First-principles data

| crystal | symmetry | theory | result | experiment |
|---|---|---|---|---|
| tetragonal Ba3PbCl4F4 | P4mm | HSE06 | calculated VBM–CBM gap 5.55 eV | - |
| cubic Sm2Zr2O7 | Fd-3m | HSE06 | formation enthalpy -3.62 eV atom⁻¹ | formation enthalpy = -4130 kJ/mol (298 K) |